Simulation summary

Compound, Symmetry, System, Functional, Remark, ²⁹Si isotropic hyperfine coupling constant [MHz], ²⁹Si dipolar hyperfine coupling T (A∥ = a_iso + 2T) [MHz]
Si-I, -, "complex of substitutional N and substitutional Au, charge +1, spin 1/2, about C1 symmetry, nucleus: Si with 4 Si at 2.32 to 2.36 Å, 6.09 Å from the atom with the most spin", hybrid DFT (HSE06), the isotropic part lacks core polarization, -10.7, -4.85
zincblende SiC, -, "N interstitial defect, 3C polytype, charge 0, spin 1/2, about C2v symmetry, nucleus: Si with 4 C at 1.79 to 1.90 Å, 1.79 Å from the atom with the most spin, mean of 2 alike", r2SCAN on HSE06 geometries, the isotropic part lacks core polarization, 39.3, 1.21
β-Si3N4, P63/m, "Ge on Si's site next to a vacancy of N, charge 0, spin 1/2, on the N site with 3 Si at a mean 1.73 Å, about Cs symmetry, nucleus: Si with 3 N at 1.72 to 1.74 Å, with the most spin", PBEsol on HSE06 geometries, the isotropic part lacks core polarization, -518, -31.9